ZrO2 (orthorhombic, Pca21, polar) with 6.25% of the anions replaced by S, mechanically free Zr32O60S4 cell, single-domain switching by way of Pbcm, oxygen traversing the cation layers | DFT (LDA) (remark: not checked against measurements) | transition-state energy for polarization switching, relative to the initial polar state: 67.2 meV per formula unit | energy difference between the reversed and initial states at fixed dopant positions: -0.3 meV per formula unit | switched charge density along c divided by two (P_s): 51.9 μC/cm²
reaction Mo(CH2CHCH2)Cp(CO)2* → MoCp(CO)2* + CH2CHCH2* on Mo(321) precovered with 1.8 (Cp) per nm², lateral cell area: 1.67 nm² | RPBE//rev-vdW-DF2 (remark: the barrier may be far too high, as the path may not begin at the reactant's lowest pose; the clean surface was searched harder than the layer; DFT didn't follow the whole path; the clean surface's value is doubtful) | change in apparent activation energy relative to the clean surface, both measured from the gas phase: 0.94 eV
amorphous multicomponent oxide with In, Ga and Zn cations in a mole ratio of 2:1:1, O atom (bonded to 3 In and 1 Zn; 3.66 Å from the defect) at an O vacancy with one H 2.1 Å away (charge -1; as H on metal; the missing O was bonded to 2 In and 1 Ga; the metals nearest to the vacant site are Ga at 1.5 Å, In at 1.7 Å, In at 2.3 Å, Ga at 3.8 Å and In at 3.9 Å) | DFT-r2SCAN (remark: not checked against measurements; a learned potential made the glass; metals trap two of the electrons, and in HSE06 such forms are almost never as stable as charge +1; without the cell's charged background, about 0.2 eV higher per unit of positive charge; with the core hole its sign may differ) | initial-state contribution to the O 1s binding energy shift from the average over O atoms in the defect-free film: -0.10 eV | initial-state O 1s core-level shift (CLS) from the same atom's binding energy in the pristine structure: -0.34 eV
hexagonal La2O3 (P-3m1), Co on La's site, net spin 5 μB at charge +3 and 6 μB at charge +2 | DD-r2SCAN (remark: the same atoms are lower as another defect; may be a broken-symmetry spin state; the spin is unsure; the host also self-traps holes; such values missed their lab check) | vertical photoionisation energy for hole release from charge state +3: 2.24 eV
aluminum arsenide (AlAs) (F-43m, cubic), B_Al at the As core of the 90° Shockley partial dislocation, Burgers vector 1/6⟨112⟩, line along ⟨110⟩, glide plane (111), core structure: glide set, with the double-period reconstruction, one defect per 16.1 Å of line | DFT-r2SCAN | distance between B and its closest neighboring atom at the core, charge 0: 2.11 Å | Loewdin partial charge of the boron atom at the dislocation core, for overall defect charge 0: -0.37 e | distance from the dislocation core center to the most stable site, q = 0: 4.2 Å | ΔV/V (Voronoi) of its most favorable site in the clean core (q = 0): -3.6 %
cadmium telluride (CdTe), I_Te, lowest-energy configuration for each charge state | DD-r2SCAN (remark: not checked against measurements) | relaxation volume at charge +1, Fermi level at the top of the valence band: 14.2 Å^3 | charge-state +1 relaxation volume, Fermi level pinned to the conduction band edge: 27.6 Å^3 | rate of change of the formation energy with equibiaxial tensile strain in (001), charge +1, Fermi level at the top of the valence band: -24 meV/% | formation energy change per unit tensile strain under [110] uniaxial stress, q = +1, E_F at the valence band maximum: -12 meV/%
amorphous multicomponent oxide with In, Ga and Zn cations in a mole ratio of 1:1:2, Ga atom (bonded to 4 O; 3.28 Å from the defect) at an O vacancy (charge +2; the missing O was bonded to 1 Ga and 2 Zn; nearest metals Zn at 2.4 Å, Zn at 2.5 Å, Ga at 3.0 Å, Zn at 3.1 Å and Ga at 3.3 Å) | HSE06 on r2SCAN geometries (remark: such values missed their lab check; a learned potential made the glass) | ⁷¹Ga quadrupole coupling C_Q (eQV_zz/h): 8.0 MHz
reaction cyclo[C(C)CHCHCHCH]* → CHCHC(C)CHCH* on Si-terminated HfSi(210) (axes b < c < a) | r2SCAN+rVV10//rev-vdW-DF2 (remark: not checked against measurements) | reaction energy with each species adsorbed separately: 0.45 eV
Au-for-Ti substitution in amorphous Ru50Ti50, mean of the per-site values | DFT-r2SCAN (remark: not checked against measurements; a learned potential made the glass; only 1 site gave a value) | substitution energy relative to bulk Au and bulk Ti: 0.97 eV
gallium phosphide (GaP) (F-43m, cubic), Ni_Ga at the P core of the 30° Shockley partial dislocation, Burgers vector 1/6⟨112⟩, line along ⟨110⟩, glide plane (111), core structure: glide set, with its core atoms paired along the line, one defect per 15.4 Å of line | HSE06 on r2SCAN geometries (remark: the same calculation in r2SCAN missed its lab check in Si; one charge is missing in this method; includes the potential of a charged line, which depends on the cell) | binding energy to the dislocation (positive = attractive) at a Fermi level 0.36 eV above the VBM: 0.11 eV | binding energy to the dislocation (positive = attractive) at a Fermi level 1.34 eV above the VBM: 0.75 eV
α-cristobalite SiO2(101) with 4.9 single silanols per nm², band of the antisymmetric C-H stretch of CH3 bonded to Si (6 modes per cell) at the reacting site before the step O-SiMe3* + InMe3 → O-InMe2* + SiMe4 (earlier: SiMe3(NMe2) binds at O-H and loses NMe2 as HNMe2), 1.6 nm² cell | rev-vdW-DF2 (remark: not checked against measurements) | infrared band strength per cell for out-of-plane polarisation: 14 km/mol
fragmentation of surface-bound Al(CH3CH(CH2)CH3)(Cp) into the adsorbates Al(Cp) and CH3CH(CH2)CH3 on IrAl(110) terminated by aluminum and iridium | harmonic transition-state theory on optB88-vdW//rev-vdW-DF2 (remark: the same calculation in rev-vdW-DF2 missed its lab check on barriers; an adsorbate's ring lies on the surface, and has nearly left its metal; the barrier may be far too high, as the top wasn't joined to the reactant; no saddle, as the path falls straight to the products) | log10(k_f/s⁻¹) at 200 °C: 2.0 | log10(k_f/s⁻¹) at 300 °C: 4.1 | log10(k_f/s⁻¹) at 400 °C: 5.5
gas-phase reaction Ga(GeH3)Cl2 → GaCl2 + GeH3 | a collision-limit estimate on r2SCAN-D4//PBE0-D3(BJ) (remark: not checked against measurements) | log10 of the upper-bound first-order rate constant (s⁻¹) in the high-pressure limit at 400 °C: -2.4
reaction Ni(PF3)* → Ni* + PF3* on Ni-terminated δ-Ni2Si(100) (axes b < a < c) precovered with 8.6 SiCl per nm², lateral cell area: 1.05 nm² | rev-vdW-DF2 (remark: this method missed its lab check on clean surfaces' barriers; the layer rearranges into a lower form than its reference; the layer has a lower arrangement that the search missed; the layer rearranges into a higher form than its reference, and a lower one may exist) | reverse activation barrier from the separately adsorbed products: 0.68 eV
polar Pca2₁ phase of HfO2 with 6.25 cat.% Nd and compensating vacancies on 1.56% of O sites, epitaxially strained to the (001) plane of the polar phase at 0% biaxial strain, in its own lowest-energy orientation, single Hf30Nd2O63 SQS | r2SCAN+rVV10 | effective coordination number (ECN) of Nd: 6.5 | mean Nd bond length: 2.344 Å | effective coordination number (ECN) of Hf: 6.6 | mean Hf bond length: 2.129 Å | effective coordination number (ECN) of O: 3.3 | mean O bond length: 2.134 Å
single nitrogen atom adsorbed on a suspended GaSe monolayer | dielectric-dependent range-separated hybrid r2SCAN (remark: the same atoms are lower as another defect; such values missed their lab check) | (+/0) thermodynamic transition level above the valence band edge: 0.51 eV | (+/0) thermodynamic transition level below the conduction band edge: 3.22 eV | Fermi-level position of the +1/0 charge-state transition, with the vacuum level as zero: -6.28 eV | (0/-) thermodynamic transition level above the valence band edge: 2.41 eV | (0/-) thermodynamic transition level below the conduction band edge: 1.32 eV | Fermi-level position of the 0/-1 charge-state transition, with the vacuum level as zero: -4.38 eV
W (Im-3m, cubic), Rh solute substituting for W at the 71° mixed dislocation with Burgers vector 1/2⟨111⟩, b = 1/2⟨111⟩, line direction ⟨111⟩, slip plane (110), defect spacing of 8.2 Å along the line | RPBE on PBEsol geometries (remark: the same calculation in r2SCAN missed its lab check) | binding energy to the dislocation (positive = attractive): 1.18 eV
Pca2_1 HfO2 (110) slab in vacuum (8 cation layers), polar c axis, 1 O adsorbed as peroxide per 36 Å² cell on each surface | r2SCAN+rVV10 (remark: not checked against measurements) | interlayer relaxation between cation layers 1 and 2 relative to the bulk (numbered from the surface, averaged over both faces): -8.6 % | interlayer relaxation between cation layers 2 and 3 relative to the bulk (numbered from the surface, averaged over both faces): 3.2 % | interlayer relaxation between cation layers 3 and 4 relative to the bulk (numbered from the surface, averaged over both faces): -1.4 % | interlayer relaxation between cation layers 4 and 5 relative to the bulk (numbered from the surface, averaged over both faces): 0.6 %
reaction Rh(EtCp)(chd)* → Rh(cyclo[CH2CHCHCHCHCH])(EtCp)* + H* on Rh(111) precovered with 7.6 CO per nm², 1.57 nm² cell, chd: 1,3-cyclohexadiene | r2SCAN+rVV10//rev-vdW-DF2 (remark: the same calculation in rev-vdW-DF2 missed its lab check on clean surfaces' barriers; any barrier to entering the layer is left out; the slab's lower magnetic state isn't used) | E_TS relative to the gas-phase reactant: -1.74 eV
α-Al2O3 (R-3c, rhombohedral), Ga_Al–Hf_Al complex, lowest-energy configuration for each charge state | DD-r2SCAN (remark: not checked against measurements) | relaxation volume at charge -1, Fermi level at the top of the valence band: 21.3 Å^3 | charge-state -1 relaxation volume, Fermi level pinned to the conduction band edge: 13.3 Å^3 | rate of change of the formation energy with equibiaxial tensile strain in (001), charge -1, Fermi level at the top of the valence band: -752 meV/% | formation energy change per unit tensile strain under [100] uniaxial stress, q = -1, E_F at the valence band maximum: -265 meV/%
ordered Hf0.5Zr0.5O2 (Pc, monoclinic), Y_Hf–Y_Zr complex, polar orthorhombic phase, Hf and Zr in alternate (001) planes, charge -1, spin 1/2, about C1 symmetry, nucleus: O with 2 Hf at 2.12 to 2.16 Å, 1 O at 2.36 Å and 1 Y at 2.38 Å, with the most spin | r2SCAN on HSE06 geometries (remark: this charge is never the stable one) | ¹⁷O quadrupole coupling constant: -9.50 MHz | spin density integrated over the atom's Voronoi cell: 0.577 electrons
amorphous InGaZnO4 with 6.9 OH/nm², band of the antisymmetric C-H stretch of CH3 bonded to Sn (6 modes per cell) at the reacting site before the step O-SnMe3* + H2O → O-SnMe2(OH)* + CH4 (earlier: SnMe4 binds at O-H and loses Me as CH4), A_cell = 1.2 nm² | DFT-PBEsol (remark: one small patch, and a learned potential made the glass) | mean internuclear distance r of the bonds taking part in the stretch: 1.101 Å
C (Fd-3m, cubic), N_C–V_C complex, charge -2, nearly C3v symmetry, atom: the defect's N, with 3 C as neighbours | PBEsol at r2SCAN's lattice | highest local vibrational mode (LVM) frequency with only this atom allowed to move: 938 cm^-1
shorted Hf0.5Zr0.5O2-based FeCAP (Pca21 phase, (111) orientation) with Ir(111) electrodes, 6 cation planes thick, ordered alloy, fcc Ir strained to fit the film, abrupt single-domain model, polarization counted from cubic fluorite, with 1/2 N added for each outermost cation at its top interface, polarized away from the top interface | RPBE on r2SCAN+rVV10 geometries (remark: not checked against measurements) | normal component of the electric field within the film (negative if directed against the polarisation): -3.1 MV/cm
the aqueous cleavage of the Si-N bond of Si(CH3)2(NH2)-NHSiH3 (a cluster model of SiCN) by HO2⁻ (keeping its O-O bond), 3 further explicit waters, etchant at 1 mol/L, associative path | r2SCAN-D4/SMD//B3LYP-D4 (remark: this method missed its lab check; the change with temperature is unreliable; ωB97M-V's Si-N barriers are far below those from measured etch rates) | log10 of the Eyring rate constant per bond (s⁻¹) at 80 °C and 1 M etchant: 1.4
lanthanum silicide (LaSi2) (I4_1/amd, tetragonal), vacancies created by randomly removing La atoms, 6.2 defects per 100 lattice sites, i.e. 19% of the La sublattice, static lattice, directionally averaged | LDA + Kubo-Greenwood on PBEsol geometries (remark: from only two cells) | residual resistivity ρ_0: 55.8 μΩ cm | residual resistivity per unit defect concentration: 8.9 μΩ cm per % of sites
monolayer of MoS2, then modified (added Cl: 8.6 per nm²), recoil ejection of MoCl5 from the surface, kick along the outward normal to the group MoCl5 as a whole, which has 1 Mo-S bond to the surface and whose Mo lies 1.66 Å below the highest atom, 1.40 nm² cell at 0 K | DFT-r2SCAN | pre-kick Mo-S surface-attachment bond length: 2.49 Å | mean d_Mo-Cl within the group before the kick: 2.33 Å | total QTAIM charge of the group prior to recoil: -0.20 e | net atomic charge from Bader analysis of the Mo atom about to be kicked: 1.83 e | mean Bader charge on the bonded S neighbors before the kick: -0.21 e
hydroxylated wurtzite ZnO(0001), with 5.6 bridging OH per nm², recoil ejection of Zn from the surface, kick along the outward normal to the Zn atom, which has 4 Zn-O bonds to the surface and lies 2.37 Å below the highest atom, 1.08 nm² cell at 0 K, one trajectory after a recoil of 12.24 eV, the departing fragment being the kicked atoms with any ligands that hung on them, less any that have broken away | r2SCAN molecular dynamics | F_restore on the departing fragment, t = 8.8 fs: 4.11 eV/Å | F_restore on the departing fragment, t = 17.8 fs: 5.61 eV/Å | F_restore on the departing fragment, t = 28.23 fs: 3.94 eV/Å | F_restore on the departing fragment, t = 41.73 fs: 2.64 eV/Å | F_restore on the departing fragment, t = 56.73 fs: 1.78 eV/Å | F_restore on the departing fragment, t = 73.23 fs: 1.21 eV/Å
amorphous multicomponent oxide with In, Ga and Zn cations in a mole ratio of 1:4:1, O atom (neighbours Ga at 1.88 Å (which has 4 O), Ga at 1.95 Å (5 O), Ga at 1.95 Å (4 O); 3.85 Å from the defect) at an O vacancy (charge 0; the missing O was bonded to 2 Ga and 1 Zn; nearest metals Ga at 1.5 Å, Ga at 1.6 Å, Zn at 2.7 Å, Ga at 3.0 Å and Ga at 3.5 Å) | HSE06 ΔSCF on r2SCAN geometries (remark: not checked against measurements; a learned potential made the glass) | O 1s binding energy relative to the average for oxygen in the defect-free film: 0.88 eV
reaction Co(Me-amd)2(g) + 8 N2O(g) → Co(s) + 4 CO2(g) + 4 HCN(g) + 7 H2(g) + 8 N2(g), Me-amd: N,N'-dimethylacetamidinate | optB88-vdW//rev-vdW-DF2 (remark: this method missed its lab check, putting depositions too far uphill) | ΔE_elec of reaction: -12.47 eV | reaction free energy at 200 °C with each gas at 1 bar: -23.57 eV | reaction free energy at 300 °C with each gas at 1 bar: -25.46 eV | reaction free energy at 400 °C with each gas at 1 bar: -27.38 eV
amorphous multicomponent oxide with In, Ga and Zn cations in a mole ratio of 2:1:3, O atom (neighbours Zn at 1.95 Å (which has 4 O), Zn at 1.96 Å (4 O), Ga at 1.98 Å (5 O), Zn at 2.09 Å (5 O)), quenched sample no. 7, free of defects, convolved with a 1 eV broadening function, energies calibrated on the observed peak of ZnO | r2SCAN with half a core hole (remark: such values missed their lab check; a learned potential made the glass) | O K-edge XANES onset energy at σ = 0.25 Mb: 531.72 eV | intensity-weighted mean energy of the O K-edge absorption (528–548 eV): 539.08 eV | location of the 1st of 6 maxima in the O K-edge absorption cross-section: 533.5 eV | absorption peak position E_peak at the O K edge (peak 2 of 6): 536.3 eV | hν at O K-edge XAS peak 3 of 6: 538.3 eV | energy of the 4th of 6 peaks in the oxygen K-edge X-ray absorption spectrum: 540.2 eV
C-type Y2O3, Al_Y–V_O complex, charge -1, spin 1/2, on the Y site with 6 O at a mean 2.28 Å, about C1 symmetry, nucleus: O with 4 Y at 2.24 to 2.34 Å, 6.18 Å from the atom with the most spin | r2SCAN on HSE06 geometries | ¹⁷O quadrupole coupling constant: -0.70 MHz | spin density integrated over the atom's Voronoi cell: 0.010 electrons